DFT results

gas-phase reaction AsH2Et → AsH3 + C2H4 by transition-state theory on ωB97M-V//PBE0-D3(BJ) (remark: not checked against measurements) -> log10 of the high-pressure rate constant in s⁻¹ (200 °C) -17.3, log10 of the high-pressure rate constant in s⁻¹ (300 °C) -11.9, log10 of the high-pressure rate constant in s⁻¹ (400 °C) -8.0
the gas-phase reaction GeMe3(OtBu) → GeMe3(OH) + Me2C=CH2 by transition-state theory on CCSD(T)//PBE0-D3(BJ) (remark: not checked against measurements) -> log10 of the high-pressure rate constant in s⁻¹ (200 °C) -13.9, log10 of the high-pressure rate constant in s⁻¹ (300 °C) -9.0, log10 of the high-pressure rate constant in s⁻¹ (400 °C) -5.6
gas-phase reaction P(NEt2)3 → PH(NEt2)2 + EtN=CHMe by transition-state theory on ωB97M-V//PBE0-D3(BJ) (remark: not checked against measurements) -> log10 of the high-pressure rate constant in s⁻¹ (200 °C) -16.4, log10 of the high-pressure rate constant in s⁻¹ (300 °C) -11.1, log10 of the high-pressure rate constant in s⁻¹ (400 °C) -7.4
the gas-phase reaction Zr(NEtMe)(OMe)3 → ZrH(OMe)3 + MeN=CHMe by transition-state theory on ωB97M-V//PBE0-D3(BJ) (remark: not checked against measurements; the saddle lies below the separated products) -> log10 of the high-pressure rate constant in s⁻¹ (200 °C) -4.6, log10 of the high-pressure rate constant in s⁻¹ (300 °C) -1.5, log10 of the high-pressure rate constant in s⁻¹ (400 °C) 0.7
gas-phase reaction AlH2(hmds) → AlH + SiMe3(NHSiMe3), hmds: bis(trimethylsilyl)amido by transition-state theory on r²SCAN-D4//PBE0-D3(BJ) (remark: not checked against measurements) -> log10 of the high-pressure rate constant in s⁻¹ (200 °C) -17.1, log10 of the high-pressure rate constant in s⁻¹ (300 °C) -11.7, log10 of the high-pressure rate constant in s⁻¹ (400 °C) -8.0
gas-phase reaction ZnHCl → Zn + HCl by transition-state theory on r²SCAN-D4//PBE0-D3(BJ) (remark: not checked against measurements; the program warned about an electronic state) -> log10 of the high-pressure rate constant in s⁻¹ (200 °C) -15.7, log10 of the high-pressure rate constant in s⁻¹ (300 °C) -10.5, log10 of the high-pressure rate constant in s⁻¹ (400 °C) -6.8
the gas-phase reaction Be(OiPr)2 → BeH(OiPr) + Me2CO by transition-state theory on ωB97M(2)//PBE0-D3(BJ) (remark: not checked against measurements; the saddle lies below the separated products) -> log10 of the high-pressure rate constant in s⁻¹ (200 °C) -4.9, log10 of the high-pressure rate constant in s⁻¹ (300 °C) -1.7, log10 of the high-pressure rate constant in s⁻¹ (400 °C) 0.5
gas-phase reaction BCl2(NiPr2) → BHCl2 + iPrN=CMe2 by transition-state theory on ωB97M-V//PBE0-D3(BJ) (remark: not checked against measurements) -> log10 of the high-pressure rate constant in s⁻¹ (200 °C) -9.3, log10 of the high-pressure rate constant in s⁻¹ (300 °C) -5.3, log10 of the high-pressure rate constant in s⁻¹ (400 °C) -2.5
gas-phase reaction SeH(OiPr) → SeH(OH) + propene by transition-state theory on CCSD(T)//PBE0-D3(BJ) (remark: not checked against measurements) -> log10 of the high-pressure rate constant in s⁻¹ (200 °C) -12.9, log10 of the high-pressure rate constant in s⁻¹ (300 °C) -8.2, log10 of the high-pressure rate constant in s⁻¹ (400 °C) -4.9
the gas-phase reaction BH2(NHMe) → BH3 + HN=CH2 by transition-state theory on CCSD(T)//PBE0-D3(BJ) (remark: not checked against measurements; the saddle lies below the separated products) -> log10 of the high-pressure rate constant in s⁻¹ (200 °C) -13.4, log10 of the high-pressure rate constant in s⁻¹ (300 °C) -8.7, log10 of the high-pressure rate constant in s⁻¹ (400 °C) -5.4
gas-phase reaction Ga(OEt) → Ga(OH) + C2H4 by transition-state theory on CCSD(T)//PBE0-D3(BJ) (remark: not checked against measurements) -> log10 of the high-pressure rate constant in s⁻¹ (200 °C) -16.4, log10 of the high-pressure rate constant in s⁻¹ (300 °C) -11.1, log10 of the high-pressure rate constant in s⁻¹ (400 °C) -7.4
gas-phase reaction SiH3(OtBu) → SiH2 + tBuOH by transition-state theory on r²SCAN-D4//PBE0-D3(BJ) (remark: not checked against measurements; the saddle lies below the separated products) -> log10 of the high-pressure rate constant in s⁻¹ (200 °C) -19.8, log10 of the high-pressure rate constant in s⁻¹ (300 °C) -13.9, log10 of the high-pressure rate constant in s⁻¹ (400 °C) -9.8